Calculated properties

Task: estimate the MACE-MPA-0 (machine-learned potential) result for ZnInAsSe (space group R3m, rhombohedral) (remark: without LO-TO splitting).
Answer: highest phonon wavenumber at q = 0 (without LO–TO splitting) 230 cm⁻¹